DFT results

*HCOOH → *COOH + *H on Rh(111) predosed with fluorine to 9.9 atoms nm⁻², 1.01 nm² cell
functional: r2SCAN+rVV10//rev-vdW-DF2
remark: not checked against measurements; the slab's lower magnetic state isn't used
ΔE_rxn (species adsorbed separately): 0.26 eV